Computed values

Q: What does DFT (PBEsol) give for CsRb2TcO4 in I-42m (remark: doubtful: the cell and its end members may not have kept one structure)?
A: The formation energy referenced to the I-42m phases of Cs3TcO4 and Rb3TcO4 is -6.865 meV atom⁻¹.